Relaxed structures from a DFT study of O3 adsorbed on Ru(0001) precovered with 1.9 chd per nm²

They can include metastable forms and reference structures, such as a clean host or a free molecule. Learned potentials proposed many of the starting structures, and made any amorphous part.

A slab (C18H24O3Ru100), relaxed in rev-vdW-DF2 with the first 50 atoms held:
145
Lattice="13.5531 0 0 -6.7765 11.7373 0 0 0 25" pbc="T T F"
Ru 0 1.565 6
Ru 2.711 1.565 6
Ru 5.421 1.565 6
Ru 8.132 1.565 6
Ru 10.842 1.565 6
Ru -1.355 3.912 6
Ru 1.355 3.912 6
Ru 4.066 3.912 6
Ru 6.777 3.912 6
Ru 9.487 3.912 6
Ru -2.711 6.26 6
Ru 0 6.26 6
Ru 2.711 6.26 6
Ru 5.421 6.26 6
Ru 8.132 6.26 6
Ru -4.066 8.607 6
Ru -1.355 8.607 6
Ru 1.355 8.607 6
Ru 4.066 8.607 6
Ru 6.776 8.607 6
Ru -5.421 10.955 6
Ru -2.711 10.955 6
Ru 0 10.955 6
Ru 2.711 10.955 6
Ru 5.421 10.955 6
Ru 1.355 0.782 8.138
Ru 4.066 0.782 8.138
Ru 6.777 0.782 8.138
Ru 9.487 0.782 8.138
Ru 12.198 0.782 8.138
Ru 0 3.13 8.138
Ru 2.711 3.13 8.138
Ru 5.421 3.13 8.138
Ru 8.132 3.13 8.138
Ru 10.843 3.13 8.138
Ru -1.355 5.477 8.138
Ru 1.355 5.477 8.138
Ru 4.066 5.477 8.138
Ru 6.777 5.477 8.138
Ru 9.487 5.477 8.138
Ru -2.711 7.825 8.138
Ru 0 7.825 8.138
Ru 2.711 7.825 8.138
Ru 5.421 7.825 8.138
Ru 8.132 7.825 8.138
Ru -4.066 10.172 8.138
Ru -1.355 10.172 8.138
Ru 1.355 10.172 8.138
Ru 4.066 10.172 8.138
Ru 6.777 10.172 8.138
Ru 0.011 1.563 10.232
Ru -2.694 6.277 10.245
Ru 2.718 1.57 10.265
Ru 5.42 1.56 10.263
Ru 8.127 1.569 10.271
Ru 10.848 1.556 10.271
Ru -1.377 3.911 10.278
Ru 1.366 3.923 10.283
Ru 4.075 3.908 10.287
Ru 6.763 3.917 10.275
Ru 9.5 3.914 10.267
Ru -0.001 6.265 10.287
Ru 2.698 6.272 10.272
Ru 5.42 6.263 10.275
Ru 8.126 6.261 10.282
Ru -4.057 8.601 10.259
Ru -1.354 8.618 10.251
Ru 1.351 8.601 10.263
Ru 4.061 8.616 10.262
Ru 6.784 8.605 10.277
Ru -5.414 10.957 10.263
Ru -2.717 10.959 10.277
Ru 0.016 10.952 10.277
Ru 2.705 10.953 10.273
Ru 5.418 10.966 10.269
Ru 1.364 0.748 12.303
Ru 4.061 0.775 12.341
Ru 6.816 0.784 12.312
Ru 9.444 0.79 12.342
Ru -0.01 3.139 12.304
Ru 8.087 3.205 12.342
Ru -1.379 5.47 12.316
Ru 1.326 5.468 12.315
Ru 4.044 5.499 12.332
Ru -2.744 7.827 12.309
Ru 2.765 7.838 12.339
Ru 4.131 10.149 12.302
Ru -4.098 10.157 12.32
Ru -1.379 10.186 12.326
Ru 6.806 10.194 12.314
Ru 5.42 3.099 12.434
Ru 10.831 3.118 12.415
Ru 9.55 5.475 12.388
Ru 5.446 7.83 12.382
Ru 8.114 7.87 12.42
Ru 1.406 10.181 12.446
Ru 12.252 0.743 12.48
Ru 2.689 3.196 12.456
Ru 6.786 5.471 12.481
Ru -0.038 7.793 12.457
O 6.753 7.119 13.725
O 7.791 4.447 14.054
H 4.169 5.798 14.208
H -1.64 10.323 14.213
C 10.493 1.583 14.302
H 0.157 3.168 14.25
O 8.983 5.3 14.272
H 9.434 1.21 14.396
C 4.304 2.151 14.359
C 1.698 8.792 14.351
C 11.563 0.619 14.516
H 4.453 1.052 14.483
C 2.946 2.641 14.523
C 2.717 4.058 14.538
C 0.624 7.816 14.516
H 2.736 8.419 14.504
C 12.908 1.101 14.595
C 5.415 3.026 14.62
C 10.706 2.974 14.592
C -0.733 8.263 14.557
C 1.446 10.189 14.619
H 9.823 3.567 14.837
H 4.535 11.34 14.836
H 0.104 0.376 14.929
H 2.188 1.931 14.862
H 6.362 2.541 14.886
H 1.726 4.379 14.877
H 0.888 6.815 14.871
H -1.475 7.529 14.888
H 2.319 10.763 14.948
C -0.391 2.537 15.024
C 3.843 4.988 14.956
C -1.033 9.696 14.96
C -1.643 3.3 15.439
C 5.096 4.261 15.435
H -1.452 4.387 15.425
C 0.19 10.498 15.406
H -0.031 11.578 15.364
H 5.954 4.946 15.456
H 3.463 5.659 15.749
H 0.344 2.542 15.849
H -1.787 9.671 15.769
H 11.669 3.034 16.489
H 4.918 3.93 16.48
H 0.389 10.257 16.471

A slab (C18H24O3Ru100), relaxed in rev-vdW-DF2 with the first 50 atoms held:
145
Lattice="13.5531 0 0 -6.7765 11.7373 0 0 0 25" pbc="T T F"
Ru 0 1.565 6
Ru 2.711 1.565 6
Ru 5.421 1.565 6
Ru 8.132 1.565 6
Ru 10.842 1.565 6
Ru -1.355 3.912 6
Ru 1.355 3.912 6
Ru 4.066 3.912 6
Ru 6.777 3.912 6
Ru 9.487 3.912 6
Ru -2.711 6.26 6
Ru 0 6.26 6
Ru 2.711 6.26 6
Ru 5.421 6.26 6
Ru 8.132 6.26 6
Ru -4.066 8.607 6
Ru -1.355 8.607 6
Ru 1.355 8.607 6
Ru 4.066 8.607 6
Ru 6.776 8.607 6
Ru -5.421 10.955 6
Ru -2.711 10.955 6
Ru 0 10.955 6
Ru 2.711 10.955 6
Ru 5.421 10.955 6
Ru 1.355 0.782 8.138
Ru 4.066 0.782 8.138
Ru 6.777 0.782 8.138
Ru 9.487 0.782 8.138
Ru 12.198 0.782 8.138
Ru 0 3.13 8.138
Ru 2.711 3.13 8.138
Ru 5.421 3.13 8.138
Ru 8.132 3.13 8.138
Ru 10.843 3.13 8.138
Ru -1.355 5.477 8.138
Ru 1.355 5.477 8.138
Ru 4.066 5.477 8.138
Ru 6.777 5.477 8.138
Ru 9.487 5.477 8.138
Ru -2.711 7.825 8.138
Ru 0 7.825 8.138
Ru 2.711 7.825 8.138
Ru 5.421 7.825 8.138
Ru 8.132 7.825 8.138
Ru -4.066 10.172 8.138
Ru -1.355 10.172 8.138
Ru 1.355 10.172 8.138
Ru 4.066 10.172 8.138
Ru 6.777 10.172 8.138
Ru -4.07 8.599 10.236
Ru 0.006 1.573 10.265
Ru 2.71 1.568 10.262
Ru 5.418 1.562 10.267
Ru 8.118 1.575 10.28
Ru 10.849 1.57 10.274
Ru -1.347 3.916 10.257
Ru 1.345 3.901 10.311
Ru 4.059 3.912 10.281
Ru 6.778 3.916 10.253
Ru 9.471 3.917 10.255
Ru -2.699 6.26 10.277
Ru -0.002 6.268 10.269
Ru 2.707 6.26 10.277
Ru 5.422 6.256 10.286
Ru 8.138 6.258 10.272
Ru -1.338 8.606 10.279
Ru 1.338 8.583 10.282
Ru 4.064 8.61 10.259
Ru 6.78 8.609 10.268
Ru -0.006 10.946 10.256
Ru 2.719 10.938 10.287
Ru 5.415 10.936 10.258
Ru -5.426 10.963 10.272
Ru -2.692 10.961 10.287
Ru 12.194 0.733 12.338
Ru 6.748 0.804 12.312
Ru 9.445 0.768 12.299
Ru 10.799 3.14 12.341
Ru 5.463 3.154 12.32
Ru 4.05 5.469 12.335
Ru 6.769 5.487 12.335
Ru 2.761 7.83 12.329
Ru 5.42 7.81 12.333
Ru 8.157 7.835 12.299
Ru -2.753 7.858 12.303
Ru -4.081 10.123 12.284
Ru 1.36 10.153 12.327
Ru 1.348 0.759 12.359
Ru 4.113 0.785 12.373
Ru 8.137 3.074 12.382
Ru 2.739 3.239 12.412
Ru 1.466 5.434 12.399
Ru -1.37 5.458 12.357
Ru 9.498 5.507 12.399
Ru 4.036 10.2 12.385
Ru 6.822 10.156 12.399
Ru -1.418 10.235 12.464
Ru -0.071 3.084 12.586
Ru -0.018 7.888 12.636
O 2.748 1.6 13.557
O 0.06 6.083 13.59
H 1.64 10.382 14.204
O 0.093 3.123 14.307
C 12.125 0.133 14.433
C 8.816 2.796 14.444
C 10.223 3.29 14.437
H 7.053 5.329 14.393
H 5.527 8.107 14.404
C 10.366 4.727 14.504
C -1.924 9.464 14.483
C 4.216 10.903 14.462
C 6.665 11.273 14.484
C 9.242 5.608 14.592
C -0.998 8.342 14.609
C 6.863 9.859 14.585
C -1.431 10.806 14.602
H 0.735 0.202 14.702
H 8.784 1.723 14.713
H -2.187 5.117 14.735
C 0.412 8.565 14.702
H -2.985 9.263 14.681
H 3.291 11.43 14.754
H -2.184 11.568 14.838
H 9.48 6.635 14.894
H 7.875 9.551 14.872
H 12.033 1.092 14.961
H 11.001 2.721 14.961
H -1.397 7.388 14.964
C 0.936 9.954 14.996
H 7.055 0.279 15.147
C 7.909 5.091 15.1
H 0.999 7.746 15.127
C 5.755 8.967 15.107
C -0.123 11.003 15.329
H 6.877 3.199 15.371
C 7.907 3.589 15.392
H 3.617 9.014 15.393
C 4.461 9.72 15.408
H 1.659 9.883 15.828
H 7.622 5.657 16.007
H 6.109 8.438 16.012
H 8.292 3.441 16.423
H 4.53 10.126 16.44
H -0.342 10.95 16.416

A slab (C18H24O3Ru100), relaxed in rev-vdW-DF2 with the first 50 atoms held:
145
Lattice="13.5531 0 0 -6.7765 11.7373 0 0 0 25" pbc="T T F"
Ru 0 1.565 6
Ru 2.711 1.565 6
Ru 5.421 1.565 6
Ru 8.132 1.565 6
Ru 10.842 1.565 6
Ru -1.355 3.912 6
Ru 1.355 3.912 6
Ru 4.066 3.912 6
Ru 6.777 3.912 6
Ru 9.487 3.912 6
Ru -2.711 6.26 6
Ru 0 6.26 6
Ru 2.711 6.26 6
Ru 5.421 6.26 6
Ru 8.132 6.26 6
Ru -4.066 8.607 6
Ru -1.355 8.607 6
Ru 1.355 8.607 6
Ru 4.066 8.607 6
Ru 6.776 8.607 6
Ru -5.421 10.955 6
Ru -2.711 10.955 6
Ru 0 10.955 6
Ru 2.711 10.955 6
Ru 5.421 10.955 6
Ru 1.355 0.782 8.138
Ru 4.066 0.782 8.138
Ru 6.777 0.782 8.138
Ru 9.487 0.782 8.138
Ru 12.198 0.782 8.138
Ru 0 3.13 8.138
Ru 2.711 3.13 8.138
Ru 5.421 3.13 8.138
Ru 8.132 3.13 8.138
Ru 10.843 3.13 8.138
Ru -1.355 5.477 8.138
Ru 1.355 5.477 8.138
Ru 4.066 5.477 8.138
Ru 6.777 5.477 8.138
Ru 9.487 5.477 8.138
Ru -2.711 7.825 8.138
Ru 0 7.825 8.138
Ru 2.711 7.825 8.138
Ru 5.421 7.825 8.138
Ru 8.132 7.825 8.138
Ru -4.066 10.172 8.138
Ru -1.355 10.172 8.138
Ru 1.355 10.172 8.138
Ru 4.066 10.172 8.138
Ru 6.777 10.172 8.138
Ru -0.009 1.56 10.248
Ru 4.074 3.92 10.245
Ru 0.001 6.261 10.246
Ru 6.779 8.592 10.246
Ru 2.706 1.564 10.29
Ru 5.423 1.574 10.258
Ru 8.137 1.567 10.283
Ru 10.848 1.56 10.261
Ru -1.359 3.92 10.291
Ru 1.357 3.919 10.309
Ru 6.778 3.902 10.295
Ru 9.476 3.922 10.258
Ru -2.71 6.251 10.281
Ru 2.716 6.25 10.298
Ru 5.413 6.269 10.294
Ru 8.14 6.269 10.251
Ru -4.085 8.617 10.261
Ru -1.344 8.618 10.283
Ru 1.353 8.607 10.269
Ru 4.077 8.6 10.257
Ru -2.716 10.941 10.256
Ru 2.723 10.948 10.29
Ru -5.408 10.966 10.28
Ru -0.004 10.966 10.266
Ru 5.403 10.951 10.295
Ru 6.782 0.791 12.317
Ru 9.491 0.762 12.326
Ru 6.829 5.497 12.321
Ru 2.726 7.835 12.34
Ru 8.151 7.824 12.314
Ru -2.753 7.861 12.316
Ru 6.787 10.129 12.316
Ru 1.33 10.185 12.3
Ru 4.043 0.724 12.356
Ru 1.361 0.791 12.36
Ru 12.15 0.78 12.375
Ru 0.005 3.125 12.376
Ru 2.7 3.144 12.381
Ru 5.442 3.094 12.372
Ru 8.091 3.117 12.398
Ru 10.802 3.188 12.361
Ru -1.359 5.478 12.363
Ru 1.37 5.465 12.389
Ru 4.057 5.497 12.374
Ru 9.547 5.508 12.39
Ru 0.026 7.878 12.364
Ru -1.312 10.15 12.388
Ru -4.101 10.213 12.394
Ru 4.023 10.194 12.446
Ru 5.451 7.786 12.488
O -0.024 1.542 13.632
O 4.1 3.912 13.62
O 0.001 6.306 13.607
H 6.923 10.39 14.199
H 7.024 5.262 14.344
C 3.65 8.851 14.338
C 3.946 0.14 14.45
H -2.546 8.141 14.353
C 9.244 2.744 14.496
C 10.396 3.615 14.456
C 10.076 5.073 14.479
C 4.718 7.87 14.534
H 2.607 8.478 14.467
C -3.923 10.862 14.494
C -1.496 11.324 14.472
C 7.901 3.241 14.581
C 6.072 8.315 14.597
C -1.242 9.915 14.566
C 3.894 10.249 14.618
H 6.123 0.27 14.667
H 9.411 1.677 14.707
H -2.588 5.663 14.754
H -0.218 9.647 14.847
H -4.867 11.345 14.788
H 7.152 2.503 14.886
H 4.439 6.878 14.899
H 3.014 10.835 14.907
H 3.801 1.103 14.961
H 11.304 3.255 14.962
H 6.8 7.59 14.972
C 6.362 9.758 14.969
C 7.638 4.649 15.084
C -2.313 8.977 15.087
C 8.918 5.411 15.419
H 8.733 6.498 15.431
C -3.613 9.694 15.434
C 5.138 10.554 15.42
H 5.366 11.632 15.394
H -4.441 8.967 15.453
H 7.123 9.764 15.769
H 6.96 4.608 15.956
H -1.925 8.416 15.957
H 9.224 5.127 16.448
H -3.517 10.104 16.462
H 4.933 10.293 16.479

A slab (C18H24O3Ru100), relaxed in rev-vdW-DF2 with the first 50 atoms held:
145
Lattice="13.5531 0 0 -6.7765 11.7373 0 0 0 25" pbc="T T F"
Ru 0 1.565 6
Ru 2.711 1.565 6
Ru 5.421 1.565 6
Ru 8.132 1.565 6
Ru 10.842 1.565 6
Ru -1.355 3.912 6
Ru 1.355 3.912 6
Ru 4.066 3.912 6
Ru 6.777 3.912 6
Ru 9.487 3.912 6
Ru -2.711 6.26 6
Ru 0 6.26 6
Ru 2.711 6.26 6
Ru 5.421 6.26 6
Ru 8.132 6.26 6
Ru -4.066 8.607 6
Ru -1.355 8.607 6
Ru 1.355 8.607 6
Ru 4.066 8.607 6
Ru 6.776 8.607 6
Ru -5.421 10.955 6
Ru -2.711 10.955 6
Ru 0 10.955 6
Ru 2.711 10.955 6
Ru 5.421 10.955 6
Ru 1.355 0.782 8.138
Ru 4.066 0.782 8.138
Ru 6.777 0.782 8.138
Ru 9.487 0.782 8.138
Ru 12.198 0.782 8.138
Ru 0 3.13 8.138
Ru 2.711 3.13 8.138
Ru 5.421 3.13 8.138
Ru 8.132 3.13 8.138
Ru 10.843 3.13 8.138
Ru -1.355 5.477 8.138
Ru 1.355 5.477 8.138
Ru 4.066 5.477 8.138
Ru 6.777 5.477 8.138
Ru 9.487 5.477 8.138
Ru -2.711 7.825 8.138
Ru 0 7.825 8.138
Ru 2.711 7.825 8.138
Ru 5.421 7.825 8.138
Ru 8.132 7.825 8.138
Ru -4.066 10.172 8.138
Ru -1.355 10.172 8.138
Ru 1.355 10.172 8.138
Ru 4.066 10.172 8.138
Ru 6.777 10.172 8.138
Ru 8.133 1.575 10.25
Ru 0.02 1.554 10.278
Ru 2.706 1.563 10.282
Ru 5.432 1.567 10.273
Ru 10.845 1.571 10.286
Ru -1.359 3.906 10.258
Ru 1.353 3.915 10.254
Ru 4.067 3.917 10.276
Ru 6.782 3.919 10.253
Ru 9.493 3.92 10.266
Ru -2.709 6.25 10.282
Ru -0.007 6.255 10.283
Ru 2.711 6.256 10.28
Ru 5.415 6.263 10.275
Ru 8.133 6.267 10.277
Ru -4.075 8.614 10.271
Ru -1.351 8.607 10.282
Ru 1.353 8.613 10.283
Ru 4.067 8.614 10.261
Ru 6.774 8.616 10.287
Ru -5.418 10.942 10.265
Ru 2.697 10.944 10.289
Ru 5.413 10.95 10.252
Ru -2.712 10.956 10.276
Ru -0.007 10.963 10.264
Ru 4.093 0.84 12.311
Ru 9.492 0.808 12.32
Ru 12.194 0.79 12.316
Ru 0.049 3.129 12.309
Ru 2.728 3.15 12.331
Ru 8.11 3.148 12.308
Ru 10.861 3.142 12.335
Ru 5.412 3.163 12.323
Ru 1.38 5.472 12.331
Ru 4.068 5.479 12.347
Ru 6.742 5.474 12.326
Ru -2.7 7.848 12.331
Ru 0.032 7.781 12.319
Ru 2.721 7.802 12.332
Ru 5.402 7.798 12.332
Ru 8.088 7.802 12.317
Ru 4.067 10.139 12.32
Ru -1.359 10.155 12.348
Ru 1.399 0.795 12.424
Ru -1.329 5.455 12.435
Ru 1.35 10.133 12.429
Ru -4.017 10.191 12.351
Ru 6.779 0.844 12.459
Ru 9.459 5.529 12.457
Ru 6.734 10.148 12.47
H 9.733 0.874 14.216
H 12.03 0.927 14.233
H -2.764 8.167 14.191
C -0.03 10.547 14.317
C -4.999 11.155 14.31
C -2.381 4.502 14.382
C 6.438 0.225 14.507
H 11.377 3.422 14.54
C 9.79 4.935 14.53
H -0.891 9.854 14.483
C 7.493 10.17 14.506
H -3.95 10.803 14.499
C 1.518 0.813 14.592
C 7.504 1.171 14.573
C -1.3 5.434 14.611
C 9.488 6.332 14.566
C 1.296 10.055 14.608
C 6.134 10.603 14.591
H 5.442 0.48 14.889
H 2.399 1.39 14.892
H 7.228 2.168 14.931
H 9.049 4.201 14.861
H -0.346 4.985 14.911
H 8.48 6.59 14.907
C -2.983 7.319 14.946
H 1.365 9.001 14.902
H 7.777 9.177 14.867
C 12.612 0.3 14.996
C 8.891 0.703 14.976
H 5.418 9.86 14.954
H -0.851 7.427 15.328
C 0.288 1.103 15.419
H 0.062 2.183 15.406
C -1.664 6.684 15.383
H 3.208 10.618 15.433
C 2.168 10.98 15.429
H -3.359 7.983 15.745
H 11.87 0.285 15.816
H 9.26 1.364 15.783
O -2.596 10.187 16.031
O 4.022 0.648 16.474
H 0.532 0.846 16.471
H -1.758 6.407 16.453
H 1.811 10.934 16.478
O -2.674 11.157 16.956

A slab (C18H24O3Ru100, net moment 0.7 μB), relaxed in rev-vdW-DF2 with the first 50 atoms held:
145
Lattice="13.5531 0 0 -6.7765 11.7373 0 0 0 25" pbc="T T F"
Ru 0 1.565 6
Ru 2.711 1.565 6
Ru 5.421 1.565 6
Ru 8.132 1.565 6
Ru 10.842 1.565 6
Ru -1.355 3.912 6
Ru 1.355 3.912 6
Ru 4.066 3.912 6
Ru 6.777 3.912 6
Ru 9.487 3.912 6
Ru -2.711 6.26 6
Ru 0 6.26 6
Ru 2.711 6.26 6
Ru 5.421 6.26 6
Ru 8.132 6.26 6
Ru -4.066 8.607 6
Ru -1.355 8.607 6
Ru 1.355 8.607 6
Ru 4.066 8.607 6
Ru 6.776 8.607 6
Ru -5.421 10.955 6
Ru -2.711 10.955 6
Ru 0 10.955 6
Ru 2.711 10.955 6
Ru 5.421 10.955 6
Ru 1.355 0.782 8.138
Ru 4.066 0.782 8.138
Ru 6.777 0.782 8.138
Ru 9.487 0.782 8.138
Ru 12.198 0.782 8.138
Ru 0 3.13 8.138
Ru 2.711 3.13 8.138
Ru 5.421 3.13 8.138
Ru 8.132 3.13 8.138
Ru 10.843 3.13 8.138
Ru -1.355 5.477 8.138
Ru 1.355 5.477 8.138
Ru 4.066 5.477 8.138
Ru 6.777 5.477 8.138
Ru 9.487 5.477 8.138
Ru -2.711 7.825 8.138
Ru 0 7.825 8.138
Ru 2.711 7.825 8.138
Ru 5.421 7.825 8.138
Ru 8.132 7.825 8.138
Ru -4.066 10.172 8.138
Ru -1.355 10.172 8.138
Ru 1.355 10.172 8.138
Ru 4.066 10.172 8.138
Ru 6.777 10.172 8.138
Ru 8.133 1.575 10.25
Ru 0.019 1.555 10.277
Ru 2.706 1.563 10.283
Ru 5.432 1.567 10.274
Ru 10.845 1.571 10.286
Ru -1.359 3.906 10.258
Ru 1.353 3.915 10.254
Ru 4.067 3.917 10.276
Ru 6.782 3.919 10.253
Ru 9.493 3.921 10.267
Ru -2.709 6.25 10.281
Ru -0.007 6.255 10.283
Ru 2.711 6.257 10.28
Ru 5.415 6.263 10.275
Ru 8.133 6.268 10.277
Ru -4.075 8.614 10.271
Ru -1.351 8.607 10.281
Ru 1.353 8.614 10.283
Ru 4.068 8.615 10.262
Ru 6.775 8.616 10.287
Ru -5.418 10.942 10.266
Ru 2.697 10.944 10.289
Ru -2.712 10.956 10.277
Ru -0.007 10.963 10.264
Ru 5.413 10.95 10.252
Ru 4.093 0.84 12.312
Ru 9.492 0.808 12.32
Ru 12.194 0.79 12.316
Ru 0.049 3.13 12.309
Ru 2.727 3.15 12.331
Ru 8.109 3.147 12.308
Ru 10.862 3.141 12.336
Ru 5.412 3.164 12.323
Ru 1.38 5.473 12.331
Ru 4.068 5.479 12.347
Ru 6.741 5.474 12.325
Ru -2.7 7.848 12.332
Ru 0.033 7.781 12.319
Ru 2.721 7.802 12.332
Ru 5.403 7.799 12.332
Ru 8.088 7.802 12.318
Ru 4.068 10.139 12.32
Ru -1.359 10.156 12.347
Ru 1.398 0.795 12.421
Ru -1.329 5.455 12.432
Ru 1.35 10.133 12.428
Ru -4.018 10.193 12.352
Ru 6.778 0.843 12.458
Ru 9.459 5.529 12.454
Ru 6.734 10.148 12.47
H 9.738 0.88 14.211
H 12.032 0.932 14.232
H -2.736 8.186 14.18
C -0.023 10.55 14.317
C -5 11.157 14.305
C -2.403 4.513 14.38
C 6.443 0.226 14.508
H 11.341 3.429 14.534
C 9.774 4.961 14.531
H -0.885 9.858 14.485
C 7.491 10.173 14.506
H -3.949 10.803 14.499
C 1.522 0.814 14.591
C 7.507 1.174 14.572
C -1.31 5.429 14.608
C 9.49 6.363 14.557
C 1.302 10.058 14.608
C 6.133 10.608 14.592
H 5.447 0.478 14.895
H 2.404 1.388 14.891
H 7.231 2.17 14.931
H 9.025 4.238 14.867
H -0.362 4.968 14.909
H 8.485 6.636 14.895
C -2.969 7.337 14.932
H 1.372 9.004 14.902
H 7.776 9.182 14.869
C 12.614 0.305 14.995
C 8.895 0.707 14.971
H 5.417 9.865 14.956
H -0.837 7.419 15.319
C 0.292 1.107 15.416
H 0.066 2.187 15.4
C -1.659 6.687 15.375
H 3.217 10.624 15.423
C 2.177 10.984 15.424
H -3.335 8.013 15.726
H 11.873 0.293 15.815
H 9.265 1.369 15.777
O -2.617 10.183 15.966
H -1.76 6.416 16.446
O 4.032 0.645 16.464
H 0.535 0.852 16.468
H 1.826 10.938 16.475
O -2.677 11.141 16.922
